HSE06 run on K₂UNpS₆ [P2₁/c] finished: theoretical minimum direct band gap = 1.49 eV
HSE06 run on Cs₂AgLuBr₆ [Fm-3m] finished: theoretical minimum direct band gap = 4.83 eV, theoretical energy gap including spin-orbit interaction = 4.28 eV